Simulation summary

La2MgPt4Si3 (P-4m2) by DFT (r2SCAN) -> imaginary part of the interband dielectric function at 0.5 eV 70, imaginary part of the interband dielectric function at 0.75 eV 50, imaginary part of the interband dielectric function at 1 eV 32, imaginary part of the interband dielectric function at 1.25 eV 20, imaginary part of the interband dielectric function at 1.5 eV 18, imaginary part of the interband dielectric function at 2 eV 12
BaCaGe (Pnma) by GW (G0W0@r2SCAN) -> calculated smallest valence-to-conduction band separation at the same k-point 0.76 eV, Z_VBM 0.72, Z(CBM) 0.73, calculated E_gap with SO coupling 0.75 eV, calculated min. direct gap (incl. SOC) 0.75 eV
V3Mo2Cr (Cmmm) by DFT (r2SCAN) -> Vzz(Cr) -0.58 ×10²¹ V/m², quadrupole asymmetry parameter for chromium 0.17, Cr NQCC (absolute value) 2.11 MHz, highest-frequency Cr NQR line 1.06 MHz
CuInTiS4 (Imma) by DFT (r2SCAN) -> Fermi-level density of states 0.013 per eV per atom